First-principles data

When CdMgGe<sub>2</sub>As<sub>4</sub> (I-4, No. 82) is calculated with r²SCAN+rVV10 shifted to the HSE06 gap, the computed optical absorption onset relative to E<sub>g</sub> is 0.19 eV, the E<sub>onset</sub> (direct absorption, α = 10/μm) is 2.14 eV, the 589 nm absorption coefficient due to k-conserving transitions is 8.4 per μm and the ideal solar cell efficiency η (thickness L = 0.5 μm, direct absorption) is 28.2 %. We ran r²SCAN shifted to the HSE06 gap on CdCu<sub>2</sub>SiSeS<sub>3</sub> (Cm, No. 8) and found that its computed optical absorption onset relative to E<sub>g</sub> is 0.08 eV, its E<sub>onset</sub> (direct absorption, α = 10/μm) is 3.37 eV, its 589 nm absorption coefficient due to k-conserving transitions is 0.34 per μm and its ideal solar cell efficiency η (thickness L = 0.5 μm, direct absorption) is 18.2 %. We ran r²SCAN+rVV10 shifted to the HSE06 gap on Li2Tl2NpTe4 (C2/m) and found that its computed optical absorption onset relative to E<sub>g</sub> is 0.21 eV, its E<sub>onset</sub> (direct absorption, α = 10/μm) is 1.67 eV, its 589 nm absorption coefficient due to k-conserving transitions is 21 per μm and its ideal solar cell efficiency η (thickness L = 0.5 μm, direct absorption) is 26.5 %. When C<sub>8</sub>H<sub>4</sub>CuN<sub>2</sub>O<sub>4</sub> (Pnma, No. 62) is calculated with r²SCAN+rVV10 shifted to the HSE06 gap, the computed optical absorption onset relative to E<sub>g</sub> is 0.00 eV, the E<sub>onset</sub> (direct absorption, α = 10/μm) is 2.26 eV, the 589 nm absorption coefficient due to k-conserving transitions is 0.00 per μm and the ideal solar cell efficiency η (thickness L = 0.5 μm, direct absorption) is 17.2 %.